With DD-RSH-CAM, we obtain for the Te_{Cd} defect in tetragonal CdBeTe2 (space group I-42d, no. 122) a double donor level (2+/+) above Ev of 0.21 eV, a double donor level (2+/+) below Ec of 2.80 eV, a donor level (+/0) above Ev of 0.65 eV, a donor level (+/0) below Ec of 2.36 eV, an acceptor level (0/−) above Ev of 1.73 eV and an acceptor level (0/−) below Ec of 1.28 eV.